Calculated properties

## RuZrSr<sub>2</sub>O<sub>6</sub> (C2/m), +1.5% [100] uniaxial strain, lateral dimensions fixed
DFT (PBE) results
DOS near E<sub>F</sub> (about ±0.2 eV): 0.274 states/eV per atom
DOS spin polarization near E<sub>F</sub>: -98.43 %
maximum site-projected spin moment: 1.349 μB
strain energy: 2.406 meV/atom
σ<sub>uniaxial</sub> (tensile > 0): 3.723 GPa

## NiPdGeSi (P2<sub>1</sub>/m)
DFT (PBEsol) results
DOS near E<sub>F</sub> (about ±0.2 eV): 0.368 states/eV per atom

## NbZnLa<sub>2</sub>O<sub>6</sub> (P4/mmm), lattice parameters set to La<sub>2</sub>ZnVO<sub>6</sub> values
DFT (PBEsol) results
DOS near E<sub>F</sub> (about ±0.2 eV): 0.335 states/eV per atom

## ordered HfSe<sub>0.5</sub>Te<sub>1.5</sub> (P3m1), lattice parameters set to Mo<sub>2</sub>SeTe<sub>3</sub> values
rVV10 results
DOS near E<sub>F</sub> (about ±0.2 eV): 0.806 states/eV per atom

## Zr4AlSiC2 (Pm), at 20 GPa
AM05 results
DOS near E<sub>F</sub> (about ±0.2 eV): 0.276 states/eV per atom

## AlInPt (F-43m), +3.6% biaxial strain parallel to (001)
r2SCAN meta-GGA results
DOS near E<sub>F</sub> (about ±0.2 eV): 0.379 states/eV per atom
average electron speed at the Fermi level: 10.90 10⁵ m/s
strain energy: 21.79 meV/atom
mean in-plane normal stress in the tension-positive convention: 5.198 GPa

## Fe<sub>2</sub>PtCo (P2/m)
DFT (PBE) results
DOS near E<sub>F</sub> (about ±0.2 eV): 1.002 states/eV per atom
average electron speed at the Fermi level: 2.734 10⁵ m/s
DOS spin polarization near E<sub>F</sub>: -65.77 %
maximum site-projected spin moment: 2.767 μB

## Ga<sub>3</sub>Zr (I4/mmm)
DFT (PBE) results
DOS near E<sub>F</sub> (about ±0.2 eV): 0.290 states/eV per atom
average electron speed at the Fermi level: 7.190 10⁵ m/s
ħω_p (directional average): 5.003 eV
ω<sub>p</sub> (basal plane): 5.151 eV
intraband plasma frequency ω<sub>p</sub> (E ∥ c): 4.691 eV
orientation-averaged ρλ product: 15.51 10⁻¹⁶ Ω m²

## Tl2MnCoBr6 (P-3m1), +2.25% biaxial strain in the (0001) plane
DFT (PBEsol) results
DOS near E<sub>F</sub> (about ±0.2 eV): 0.728 states/eV per atom
DOS spin polarization near E<sub>F</sub>: -70.90 %
maximum site-projected spin moment: 4.332 μB

## ordered ZnSe<sub>0.4</sub>Te<sub>0.6</sub> (C2/m)
DFT (PBEsol) results
DOS near E<sub>F</sub> (about ±0.2 eV): 0.390 states/eV per atom

## PtIr<sub>6</sub> (R-3m), +1% uniaxial strain parallel to [0001]
DFT (PBE) results
DOS near E<sub>F</sub> (about ±0.2 eV): 1.105 states/eV per atom
strain energy: 2.278 meV/atom
σ<sub>uniaxial</sub> (tensile > 0): 4.951 GPa

## CdSnS2 (P4mm)
DFT (PBE) results
remark: doubtful
DOS near E<sub>F</sub> (about ±0.2 eV): 0.127 states/eV per atom

## Zn<sub>2</sub>PdTi (Fm-3m)
DFT (PBE) results
DOS near E<sub>F</sub> (about ±0.2 eV): 0.538 states/eV per atom
average electron speed at the Fermi level: 3.059 10⁵ m/s

## HgCdAsBr (P3m1)
r2SCAN+D3(BJ) results
DOS near E<sub>F</sub> (about ±0.2 eV): 0.114 states/eV per atom

## CoMnB<sub>2</sub> (Pmn2<sub>1</sub>)
DFT (PBEsol) results
DOS near E<sub>F</sub> (about ±0.2 eV): 0.511 states/eV per atom
DOS spin polarization near E<sub>F</sub>: -45.38 %
maximum site-projected spin moment: 1.742 μB

## MoNbTe<sub>4</sub> (P-6m2)
r2SCAN+rVV10 results
DOS near E<sub>F</sub> (about ±0.2 eV): 0.521 states/eV per atom

## Cu<sub>2</sub>NiCo (Pmm2), +0.5% uniaxial strain parallel to [001]
DFT-LDA results
DOS near E<sub>F</sub> (about ±0.2 eV): 1.103 states/eV per atom
average electron speed at the Fermi level: 2.400 10⁵ m/s
DOS spin polarization near E<sub>F</sub>: -64.26 %
maximum site-projected spin moment: 1.644 μB

## SnCuO2 (P4/nmm)
PBEsol+D3(BJ) results
DOS near E<sub>F</sub> (about ±0.2 eV): 0.396 states/eV per atom

## PtHfP<sub>2</sub>Cl<sub>2</sub> (P2/m)
LAK results
DOS near E<sub>F</sub> (about ±0.2 eV): 0.221 states/eV per atom

## Zn<sub>2</sub>Ca (P6/mmm)
DFT (PBE) results
DOS near E<sub>F</sub> (about ±0.2 eV): 0.671 states/eV per atom
average electron speed at the Fermi level: 5.889 10⁵ m/s

## ordered Sn<sub>0.125</sub>Si<sub>0.375</sub>Ge<sub>0.5</sub> (R3m), -2.25% biaxial strain parallel to (0001)
GFN1-xTB (tight binding) results
DOS near E<sub>F</sub> (about ±0.2 eV): 0.093 states/eV per atom
strain energy: 10.98 meV/atom
mean in-plane normal stress in the tension-positive convention: -3.148 GPa

## Pt<sub>2</sub>HfSe<sub>6</sub> (P-3m1), +1% [1-100] uniaxial strain, lateral dimensions fixed
rSCAN results
DOS near E<sub>F</sub> (about ±0.2 eV): 0.102 states/eV per atom

## TiCo (Pm-3m), lattice parameters set to CoFe values
DFT (PBE) results
remark: doubtful
DOS near E<sub>F</sub> (about ±0.2 eV): 1.045 states/eV per atom
DOS spin polarization near E<sub>F</sub>: 10.66 %
maximum site-projected spin moment: 0.636 μB

## HfRuMoN3 (I4mm), at 4 GPa
revPBE results
DOS near E<sub>F</sub> (about ±0.2 eV): 0.780 states/eV per atom

## V<sub>2</sub>Pb<sub>2</sub>Te<sub>5</sub> (P-3m1)
rSCAN results
DOS near E<sub>F</sub> (about ±0.2 eV): 0.585 states/eV per atom
DOS spin polarization near E<sub>F</sub>: 86.38 %
maximum site-projected spin moment: 2.318 μB

## AgIn2 (Fm-3m)
AM05 results
DOS near E<sub>F</sub> (about ±0.2 eV): 0.357 states/eV per atom
average electron speed at the Fermi level: 12.68 10⁵ m/s

## AuInSb<sub>2</sub> (C2/m)
DFT (PBEsol) results
DOS near E<sub>F</sub> (about ±0.2 eV): 0.480 states/eV per atom

## BAl3Sb4 (Pmm2)
r2SCAN meta-GGA results
DOS near E<sub>F</sub> (about ±0.2 eV): 0.299 states/eV per atom

## GePb<sub>3</sub>C<sub>3</sub>Sn (Pmm2), -2.25% [100] uniaxial strain, lateral dimensions fixed
r2SCAN meta-GGA results
DOS near E<sub>F</sub> (about ±0.2 eV): 0.170 states/eV per atom
σ<sub>uniaxial</sub> (tensile > 0): -3.289 GPa

## ZrMoN2 (P-3m1)
PBE+SOC results
DOS near E<sub>F</sub> (about ±0.2 eV): 0.332 states/eV per atom
average electron speed at the Fermi level: 3.405 10⁵ m/s

## Al<sub>2</sub>SrSi<sub>2</sub> (P-3m1), at p = 1.5 GPa
DFT (PBE) results
DOS near E<sub>F</sub> (about ±0.2 eV): 0.133 states/eV per atom

## Zr3O (R-3c)
DFT-LDA results
DOS near E<sub>F</sub> (about ±0.2 eV): 0.463 states/eV per atom